DFT results

r2SCAN on r2SCAN+rVV10 geometries run on amorphous SiO2 with 4.1 F per nm², surface O atom (bonded to Si, and to O of the adsorbate; 2.0 Å below the adsorbate-free surface's top heavy atom) beside adsorbed atomic O, coverage 0.69 per nm² (remark: one small patch, and a learned potential made the glass; the surface is metastable, as it has a lower form; a bond of the surface opens) finished: Bader charge on O in the ground state = -0.82 e
r2SCAN+rVV10 run on adsorbed MeCpPtMe3 on an adsorbate-free Mo(110) surface, intact molecule, surface coverage 0.89 nm^-2 (remark: partly dissociated, with a bond stretched by over 18%) finished: E_def(surface) = 0.40 eV, deformation energy of the adsorbate = 6.63 eV, E_int between the deformed adsorbate and surface = -12.05 eV, E_ads,nl (nonlocal dispersion part of the adsorption energy) = -1.23 eV
r2SCAN on HSE06 geometries run on monoclinic HfO2 [P21/c], Mg on Hf's site next to W on Hf's site, charge +1, spin 1/2, about C1 symmetry, nucleus: O with 3 Hf at 2.04 to 2.18 Å, 2.75 Å from the atom with the most spin (remark: this charge is never the stable one; in a test radical the isotropic part was over 25% off the all-electron value) finished: isotropic part of the ¹⁷O hyperfine tensor = -11.1 MHz, A_dip(¹⁷O) (A∥ = A_iso + 2A_dip) = -9.18 MHz
DD-PBE0 on HSE06 geometries run on wurtzite GaN [P63mc], Pd on Ga's site, charge 0, spin 3/2, about C3v symmetry, nucleus: Ga with 4 N at 1.95 to 1.96 Å, 5.18 Å from the atom with the most spin (remark: the isotropic part lacks core polarization) finished: isotropic hf interaction constant a of ⁶⁹Ga = -1.68 MHz, ⁶⁹Ga anisotropic hyperfine parameter b (A∥ = a + 2b) = 0.14 MHz
r2SCAN run on iridium monosilicide [#62], bound I–vacancy pair, with the vacancy on the Si site,, I adjacent to 6 Ir and 4 Si finished: I vibrational energy ħω (lowest of three modes, frozen host lattice) = 21 meV, I vibrational energy ħω (middle of three modes, frozen host lattice) = 22 meV, highest I vibrational frequency ħω in the rigid-lattice approximation = 24 meV
RPBE//rev-vdW-DF2 run on CH2CCH adsorbed on the Al-terminated Ni2Al3(10-11) surface (remark: the same calculation in rev-vdW-DF2 missed its lab check) finished: formation energy relative to CH4(g) and H2(g) = 3.41 eV
rev-vdW-DF2 run on HCOOH(ads) → COOH(ads) + H(ads) on Rh(211) at a CH2CHCH2 precoverage of 2.8 nm⁻², in-plane cell area 1.07 nm² (remark: not checked against measurements) finished: reaction energy with each species adsorbed separately = -0.65 eV
r2SCAN ΔSCF run on amorphous In-Ga-O with In:Ga = 1:2, In atom (with a share of the trapped electrons; neighbours O at 2.12, 2.14, 2.14, 2.15 and 2.40 Å; nearest metal Ga at 2.68 Å; 2.22 Å from the defect) at an O vacancy (charge 0; the missing O was bonded to 1 In and 2 Ga; nearest metals Ga at 1.2 Å, In at 2.2 Å, Ga at 2.6 Å, Ga at 2.8 Å and Ga at 3.5 Å) (remark: not checked against measurements; a learned potential made the glass) finished: XPS chemical shift ΔE_b of the In 3d level relative to its mean in the defect-free film = -0.86 eV
HSE06 run on beta-silicon nitride, Ag replacing Si, charge +1, spin 2, about Cs symmetry, nucleus: Si with 4 N at 1.69 to 1.74 Å, 3.6 Å from the atom with the most spin, mean of 2 alike (remark: the ground state is unsure) finished: net spin within the atom's Voronoi cell = 0.007 electrons, N_s↑ − N_s↓ in the atom's PAW sphere = -0.003 electrons, p contribution to the site's PAW-sphere spin magnetisation = -0.004 electrons, d-orbital spin population in the atom's PAW sphere = 0.008 electrons
ωB97X-D3(BJ) run on intermediate formed when Pt(CH2CHCH2)2 undergoes gas-phase ligand exchange with SiCl(CH3)3 to yield Pt(CH2CHCH2)Cl and Si(CH2CHCH2)(CH3)3, singlet, containing the reactant's Pt–C bond and the product's Pt–Cl bond but no other reacting bond finished: scissile Pt–C bond distance = 2.07 Å, Pt-C Mayer bond order (bond broken by the reaction) = 1.00, scissile Si–Cl bond distance = 3.24 Å, Si-Cl Mayer bond order (bond broken by the reaction) = 0.07, Pt–Cl distance (bond formed in the reaction) = 2.35 Å, bond order (Mayer) of the Pt–Cl bond formed on going from reactants to products = 0.73
r2SCAN on HSE06 geometries run on hafnon (hafnium orthosilicate), Ni replacing Hf, charge 0, spin 1, about C1 symmetry, nucleus: O with 1 Si at 1.63 Å, 1 Hf at 2.06 Å and 1 Ni at 2.14 Å, 2.14 Å from the atom with the most spin (remark: in a test radical the isotropic part was over 25% off the all-electron value) finished: isotropic part of the ¹⁷O hyperfine tensor = -18.3 MHz, A_dip(¹⁷O) (A∥ = A_iso + 2A_dip) = -4.40 MHz
r2SCAN on HSE06 geometries run on boron nitride [#216], O replacing N adjacent to S replacing N, charge +1, spin 1/2, about Cs symmetry, nucleus: B with 2 N at 1.47 Å and 1 S at 1.70 Å, with the most spin (remark: this charge is never the stable one) finished: ¹¹B quadrupolar coupling constant C_Q = -0.81 MHz, net spin within the atom's Voronoi cell = 0.454 electrons
rev-vdW-DF2 run on CH3C(C)CH2* dissociation to CH2C(C)CH2* + H* on the (110) face of Al-terminated D0₂₃ (ZrAl3-type) ZrAl3 finished: stretched C-H bond length in the TS geometry (bond breaking) = 1.59 Å, magnitude of the TS imaginary frequency with the slab atoms held fixed = 1220 cm-1, q_ads(TS), net Bader charge = -2.93 e, ΔZPE‡ (forward) = -0.17 eV
rev-vdW-DF2 run on CHOH on the methylcyclopentadienyl-modified Ir(111) slab (initial MeCp surface density 1.9 per nm²), in-plane cell area 1.61 nm² (remark: this method missed its lab check on clean surfaces) finished: ΔE_form with CH4, H2O and H2 gases as the energy reference = 1.10 eV
r2SCAN+rVV10 run on TiSi2O6 with an amorphous structure, reaction Si-O + H2O → Si-OH + H-O of one molecule with one Si-O bond, at one 1.64 Å bond picked for a low product, with the attacked Si bonded to 4 O, and the leaving O to 1 Si and 1 Ti at an angle of 140° to the bond, in the product (remark: a learned potential made the glass) finished: d(Si–O) between the attacked and leaving atoms = 3.21 Å, internuclear distance r between the attacked silicon and the oxygen of the attacking molecule = 1.63 Å, O(molecule)–H(transferred) distance = 1.65 Å, leaving O–transferred H separation = 0.99 Å
harmonic transition-state theory on optB88-vdW//rev-vdW-DF2 run on the reaction Ni(cyclo[CCHCHCHCH])(NO)* → Ni(NO)* + cyclo[CCHCHCHCH]* on Ni-terminated δ-Ni2Si(100) (axes b < a < c) (remark: the same calculation in rev-vdW-DF2 missed its lab check on barriers; an adsorbate's ring lies on the surface, and has nearly left its metal) finished: log10 of the forward rate coefficient in s⁻¹ at 200 °C = 6.2, log10 of the forward rate coefficient in s⁻¹ at 300 °C = 7.4, log10 of the forward rate coefficient in s⁻¹ at 400 °C = 8.2
HSE06 on r2SCAN+rVV10 geometries run on polar o-Hf0.5Zr0.5O2 co-doped on the cation sublattice with Zn (3.12%) and W (3.12%), fully relaxed, single Hf15Zr15ZnWO64 SQS (remark: not checked against measurements) finished: calculated E_g (counting any defect levels) = 3.88 eV
ωB97M-V//r2SCAN+rVV10 run on solid HfF4 [C2/c], etch reaction HfF4(s) + 2 THF(g) → HfF4(THF)2(g) (remark: only r2SCAN+rVV10 has a lab check's verdict) finished: overall energy of reaction per atom etched = 0.69 eV
PBEsol on HSE06 geometries run on monoclinic gallia, Os replacing Ga, charge +2, spin 3/2, on the Ga site with 6 O at a mean 2.00 Å, about Cs symmetry, nucleus: Ga with 4 O at 1.81 to 1.93 Å, 3.47 Å from the atom with the most spin, mean of 2 alike finished: nuclear quadrupole coupling constant (NQCC) of gallium-69 = 28.0 MHz, net spin within the atom's Voronoi cell = 0.005 electrons
RPBE//rev-vdW-DF2 run on surface reaction Al(CH3)3_ads → Al(CH3)2_ads + CH3_ads on Ru(10-15) with an Al precoverage of 5.9 × 10¹⁴ atoms/cm², in-plane cell area 1.35 nm² (remark: an adsorbed state may be short-lived; it may split as it lands; no saddle, as the path falls straight to the products; further bonds break past the saddle; the top lies below the separated reactants or products) finished: activation energy along the proposed path, from the adsorbed reactant = -0.02 eV
rev-vdW-DF2 run on clean, 2×1-reconstructed (001) face of silicon, band of the rock of SiH2 bonded to Cl and Si (mixed with the motion of the slab's own bonds; one mode per cell) at the reacting site after the step SiH3Cl(g) → SiH2Cl* + H* (at the two atoms of one dimer (bare Si and bare Si)), in-plane cell area of 2.4 nm² (remark: not checked against measurements; the product may have lower forms) finished: infrared intensity per cell for polarization perpendicular to the surface = 2.4 km/mol
HISS run on cubic yttrium(III) oxide [#206], Mn replacing Y, 6-coordinate Y site, mean Y–O bond length 2.28 Å, spin-only moments 3 μB (charge +1) and 4 μB (charge 0) (remark: the host also self-traps holes; such values missed their lab check) finished: vertical luminescence energy for valence-band hole capture, initial defect charge 0 = 0.56 eV, vertical optical transition energy for hole ionization at q = +1 = 3.91 eV
DD-RSH-CAM run on cubic gallium(III) phosphide, Ba replacing Ga (remark: this method missed its lab check) finished: (0/1-) acceptor level above the valence band = 1.15 eV, (0/1-) acceptor level below the conduction band = 1.17 eV
r2SCAN with half a core hole run on amorphous In-Ga-Zn oxide (In:Ga:Zn = 1:2:1), O atom (neighbours Ga at 1.85 Å (which has 4 O), Ga at 1.86 Å (4 O), Zn at 2.00 Å (4 O); 3.36 Å from the defect) at an O vacancy (charge +2; the missing O was bonded to 2 Ga and 1 Zn; nearest metals Zn at 2.1 Å, Ga at 2.3 Å, Ga at 2.9 Å, Ga at 3.0 Å and Zn at 3.7 Å), 1 eV broadening, energy scale calibrated to ZnO's measured peak (remark: not checked against measurements; a learned potential made the glass) finished: O K-edge XAS peak cross-section (1st of 3 peaks) = 1.08 Mb, σ_peak (O K-edge, 2nd of 3 peaks) = 1.06 Mb, photoabsorption cross-section σ at the 3rd of 3 O K-edge peaks = 0.44 Mb
rev-vdW-DF2 run on SiH3 on the Ni/Si-terminated (111) surface of NiSi at an initial CH2CHCH2 coverage of 1.7 nm⁻², in-plane cell area 1.16 nm² finished: nearest-neighbor distance from adsorbate Si to surface Si = 2.36 Å, Si-H bond length of the adsorbed species = 1.50 Å
r2SCAN with semicore states run on amorphous In-Ga-Zn oxide (In:Ga:Zn = 1:1:2), O atom (bonded to 1 In, 1 Ga and 2 Zn at 1.86 to 2.39 Å), defect-free, quenched sample 7 (remark: such values missed their lab check; a learned potential made the glass) finished: nuclear quadrupole coupling constant C_Q of ¹⁷O = 2.69 MHz
LC-ωPBE-D3(BJ)/SMD//B3LYP-D4 run on OH⁻ attack on a ScF2(H2O)-OSc(OH)2(H2O) cluster representing Sc2O3 with Sc–O bond rupture in aqueous medium, hydrolysis reaction, 3 additional explicit waters, etchant concentration 1 mol/L (remark: this method missed its lab check; the change with temperature is unreliable; the metal has fewer neighbors than in many solids, so may react far more easily than its film; the metal may hold too few waters; ωB97M-V's barriers on metals are below measured ones; forms with a further bridge, which can be much lower, were left out) finished: log10 of the pseudo-first-order Eyring rate constant per bond in s⁻¹ at 80 °C and 1 mol/L etchant = 7.4
r2SCAN run on bixbyite In2O3 [Ia-3], interstitial H next to interstitial O, net spin 0 μB at charge +1 and 1 μB at charge 0, in a metastable form at charge +1 (remark: one charge is never the lowest (negative U); one vibration describes it poorly; from an extrapolated curve; such values missed their lab check) finished: Huang-Rhys parameter for charge state +1, from the relaxed geometry of charge state 0 = 36, Huang-Rhys parameter for charge state 0, from the relaxed geometry of charge state +1 = 110
PBE0-D3(BJ)//ωB97X-D3(BJ) run on gas-phase dissociative ionization e⁻ + Ti(MeCp)H3 → TiH3⁺ (rearranged) + MeCp + 2 e⁻ (remark: not checked against measurements) finished: thermochemical threshold E_th(0 K) = 10.90 eV
PBEsol on HSE06 geometries run on tetragonal SrTiO3 [I4/mcm], Tc on Ti's site, charge +2, spin 1/2, about C1 symmetry, nucleus: Ti with 6 O at 1.89 to 2.01 Å, 3.94 Å from the atom with the most spin (remark: hardly checked against measurements for such a metal; some of the distortion may be the host's own) finished: ⁴⁷Ti isotropic hyperfine coupling constant = 1.22 MHz, dipolar hyperfine constant T for ⁴⁷Ti (A∥ = a_iso + 2T) = 0.28 MHz
HSE06 run on wurtzite AlN [P63mc], Hf on Al's site next to a vacancy of N, charge +1, spin 1/2, about Cs symmetry, nucleus: N with 4 Al at 1.88 to 1.91 Å, 3.57 Å from the atom with the most spin, mean of 2 alike finished: isotropic ¹⁴N hfcc = 5.72 MHz, ¹⁴N dipolar HFCC A_dip (A∥ = A_iso + 2A_dip) = 0.76 MHz, C_Q(¹⁴N) = 0.46 MHz, EFG asymmetry (V_xx − V_yy)/V_zz = 0.18, net spin within the atom's Voronoi cell = 0.015 electrons, N_s↑ − N_s↓ in the atom's PAW sphere = 0.002 electrons
r2SCAN run on amorphous In-Zn-O with In:Zn = 1:3, O atom (bonded to 3 In; 3.33 Å from the defect) at an O vacancy holding two H (charge 0; as two H on metals; the missing O was bonded to 3 In and 1 Zn; nearest metals In at 1.7 Å, Zn at 2.3 Å, In at 2.4 Å, In at 2.7 Å and In at 3.6 Å) (remark: such values missed their lab check; a learned potential made the glass) finished: nuclear quadrupole coupling constant C_Q of ¹⁷O = 4.75 MHz, electric-field-gradient (EFG) asymmetry η = 0.39